Calculated properties

When the (110) facet of Sr-Mg-Bi compound Sr2MgBi2 [Cmc21, orthorhombic] (14.1 Å thick film) is calculated with r2SCAN+D3(BJ)-ATM, the ionization potential (IP) is 3.04 eV.
When neutral antisite Nb on the Mn sublattice (NbMn) (site 1 of 4) in Nb-Mn-Ir compound Nb3Mn8Ir [P3m1, trigonal] (36-atom simulation cell) is calculated with PBEsol, the electronic density of states near the Fermi level (within about 0.4 eV) is 1.219 states/eV per atom.
When the (010) facet of calcium nickel carbide (Ca2NiC2) [P-3m1, trigonal] (6.6 Å thick film) is calculated with HSE06, the workfunction is 3.06 eV.
When Ba4Ag2N [P21/m] is calculated with HSE06, the electronic density of states near the Fermi level (within about 0.4 eV) is 0.563 states/eV per atom.
We ran r²SCAN on the ordered Ba0.5Sr0.25Ca0.25(110) surface [P4mm, tetragonal] (6.8 Å thick film) (remark: doubtful) and found that its electronic density of states near the Fermi level (within about 0.2 eV) is 1.498 states/eV per atom.
When zirconium tungsten molybdenum nitride (ZrWMoN2) [Cc, monoclinic] is calculated with HSE06, the electronic density of states near the Fermi level (within about 0.2 eV) is 0.242 states/eV per atom.
When Mn2Co2SiGe [P-6m2] is calculated with HSE06, the net magnetization is 1.47 Bohr magnetons per atom.
We ran r²SCAN on LaPt4CuAl2 [C2/m] and found that its unit cell dimension a is 7.315 angstrom, its b-axis length is 4.241 angstrom, its c-axis lattice parameter is 9.269 angstrom, its calculated density is 12.40 g/cc, its average nearest-neighbour interatomic distance is 2.630 angstrom and its average distance d_avg from Al to the 7 nearest atoms is 2.593 angstrom.
We ran r2SCAN+D4 on the CdAlSbSe(11-20) surface [R3m, rhombohedral] (15.2 Å thick film) and found that its computed Eg^dir is 1.413 eV.
When the Hf3Zr2CN4(110) surface [I4mm, tetragonal] (6.8 Å thick film) is calculated with r²SCAN (remark: doubtful), the electronic density of states near the Fermi level (within about 0.2 eV) is 0.234 states/eV per atom.
When the (110) facet of lead sulfide (Pb6S5) [C2/m, monoclinic] (17.6 Å thick film) is calculated with HSE03, the computed electronic band gap is 0.00 eV.
When the (10-10) facet of Fe-Pt compound FePt2 [P-62m, hexagonal] (19.1 Å thick film) is calculated with r²SCAN, the workfunction is 5.04 eV.
We ran r²SCAN on a neutral Si monovacancy (VSi) (next to 10 Mo) in Mo10Si5P [C2, monoclinic] (32-atom simulation cell) and found that its electronic density of states near the Fermi level (within about 0.4 eV) is 0.622 states/eV per atom.
We ran r2SCAN+rVV10 on an isolated sheet of tin platinum selenide (Sn2PtSe6) [P-31m, trigonal] (4 monolayers) and found that its average nearest-neighbour interatomic distance is 2.557 angstrom, its height difference Δz between the highest and lowest atoms is 21.36 angstrom and its average interlayer distance d is 6.127 angstrom.
When the UPb2TeO8(001) surface [P21/c, monoclinic] (4.0 Å thick film) is calculated with HISS, the computed electronic band gap is 4.53 eV.
We ran LDA on the (001) facet of rubidium sodium cadmium oxide (RbNaCdO2) [C2/c, monoclinic] (4.8 Å thick film) and found that its electron affinity (EA) is 2.04 eV.
When neutral antisite In on the Cu sublattice (InCu) in indium copper hafnium selenide (InCuHfSe3) [Cmcm, orthorhombic] (relative to the pure elements, supercell of 36 atoms) is calculated with r²SCAN (remark: doubtful), the energy of formation is 2.10 eV.
We ran PBEsol on MgLa2YO [P4/mmm] and found that its electronic density of states near the Fermi level (within about 0.4 eV) is 0.821 states/eV per atom.
We ran HSE06 on substitutional Lu on the Gd site (LuGd) (site 1 of 3) in monoclinic Gd2O3 (1/12 substitution) and found that its substitutional energy is -0.11 eV.
We ran r2SCAN+rVV10 on a neutral Fr monovacancy (VFr) in francium cobalt fluoride (FrCoF3) [P63/mmc, hexagonal] (relative to the pure elements, supercell of 30 atoms) (remark: doubtful: the cells may be in different spin or electronic states, so their differences needn't come from the stated change) and found that its energy of formation is 3.13 eV.
When substitutional Sb on the Si site (SbSi) in antifluorite Mg2Si (1/16 substitution) is calculated with r2SCAN+SOC (remark: doubtful), the substitutional energy is -0.50 eV.
When ordered NaSn0.5Ge0.5F2Br [Pm, monoclinic] is calculated with r²SCAN, the cell volume per atom is 19.9 Å³/atom.
We ran PBEsol on a neutral O monovacancy (VO) (site 3 of 3) in magnesium niobium oxide (MgNb2O6) [P21/c, monoclinic] (relative to the pure elements, supercell of 36 atoms) and found that its energy of formation is 5.89 eV.
We ran HSE06 on TaCo5 [Cmmm] and found that its electronic density of states near the Fermi level (within about 0.2 eV) is 0.289 states/eV per atom, its spin polarisation near the Fermi level is 16.47 % and its maximum spin magnetic moment on a single atom is 1.782 Bohr magnetons.
When the (110) surface of Sc5Sb4S [I4/mmm] (11.4 Å film) is calculated with optB88-vdW, the electronic density of states near the Fermi level (within about 0.2 eV) is 0.280 states/eV per atom.
When a (110) film of Pt8Pd (about 12 Å thick ({100} on the underlying cubic axes)) is calculated with PBEsol, the unit cell dimension a is 3.912 angstrom, the b-axis length is 11.73 angstrom, the average nearest-neighbour interatomic distance is 2.732 angstrom and the height difference Δz between the highest and lowest atoms is 9.651 angstrom.
We ran r2SCAN+SOC on a neutral P monovacancy (VP) in La8SbP3Te4 [R-3m, rhombohedral] (32-atom simulation cell) and found that its electronic density of states near the Fermi level (within about 0.4 eV) is 0.492 states/eV per atom.
We ran rVV10 on In7GaTe4Se4 [Pm] and found that its K0 is 26 GPa.
We ran HISS on the full-Heusler TiRu2Si(110) surface (18.9 Å thick film) (remark: doubtful: it includes the strain energy of another functional's geometry) and found that its surface energy per unit area is 3.20 J m-2.
When a neutral Ti monovacancy (VTi) (site 2 of 3) in ordered Hf0.5Ti2.5N2 [P-1, triclinic] (30-atom simulation cell) is calculated with r2SCAN+SOC, the electronic density of states near the Fermi level (within about 0.4 eV) is 0.525 states/eV per atom.
When the MgPb2S2Se(11-20) surface [P3m1, trigonal] (8.1 Å thick film) is calculated with r²SCAN, the electron affinity (EA) is 3.08 eV.
We ran HSE06 on the L12 NbRu3(311) surface [Pm-3m, cubic] (3.5 Å thick film) and found that its electronic density of states near the Fermi level (within about 0.2 eV) is 0.849 states/eV per atom.